Simulation summary

BEEF-vdW run on Mo5 W3 (Im-3m, cubic) finished: near-Fermi-level density of states (DOS, window half-width ≈ 0.4 eV) = 0.600 states/eV per atom
HSE06 run on N4 V1 W3 (Pmm2, orthorhombic), neutral vacancy on the W sublattice (v_{W}) (site 2 of 3), 32 atoms per supercell finished: near-Fermi-level density of states (DOS, window half-width ≈ 0.4 eV) = 0.314 states/eV per atom
LAK run on Mg6 N1 Sb2 (Fm-3m, cubic) finished: near-Fermi-level density of states (DOS, window half-width ≈ 0.4 eV) = 0.416 states/eV per atom
r2SCAN run on Ca2 Cu4 Mg1 Si3 (C222, orthorhombic), La-on-Ca substitution (La_{Ca}), 1 out of 6 finished: near-Fermi-level density of states (DOS, window half-width ≈ 0.4 eV) = 0.397 states/eV per atom
PBEsol run on Ge1 Sb2 Zr6 (P31m, trigonal), neutral vacancy on the Sb sublattice (V_{Sb}), 27 atoms per supercell finished: near-Fermi-level density of states (DOS, window half-width ≈ 0.4 eV) = 0.686 states/eV per atom
HSE06 run on Mo1 V3 (Fm-3m, cubic) finished: near-Fermi-level density of states (DOS, window half-width ≈ 0.4 eV) = 1.109 states/eV per atom
PBEsol run on Sr3Pd4Sb4 (Pmmm), neutral Pd-on-Sb antisite (10-fold site), 33-atom cell finished: near-Fermi-level density of states (DOS, window half-width ≈ 0.4 eV) = 0.376 states/eV per atom
r2SCAN run on Ca1 La3 Te4 (P63/mmc, hexagonal) finished: near-Fermi-level density of states (DOS, window half-width ≈ 0.4 eV) = 0.584 states/eV per atom